HSE06 on r2SCAN geometries predicts that an O atom (neighbours Ga at 1.81 Å (which has 3 O), Ga at 2.09 Å (5 O), In at 2.09 Å (5 O); 3.63 Å from the defect) at interstitial H (charge 0; as a hydroxyl; nearest metals Ga at 2.1 Å, Ga at 2.4 Å, Zn at 2.4 Å, Ga at 2.6 Å and Ga at 3.3 Å) in amorphous oxide with a metal composition of In:Ga:Zn = 1:4:1 (remark: a learned potential made the glass; it may ionize in a larger cell; this form is never the stable one in HSE06) has an integrated s spin density within the atom's PAW sphere of 0.006 electrons and a p-projected spin density integrated over the atomic PAW sphere of 0.076 electrons.
a collision-limit estimate on CCSD(T)//PBE0-D3(BJ) gives the gas-phase reaction AlCl → Al + Cl (remark: not checked against measurements) an upper bound on log10(k∞/s⁻¹) at 200 °C of -39.5, an upper bound on log10(k∞/s⁻¹) at 300 °C of -30.0 and an upper bound on log10(k∞/s⁻¹) at 400 °C of -23.2.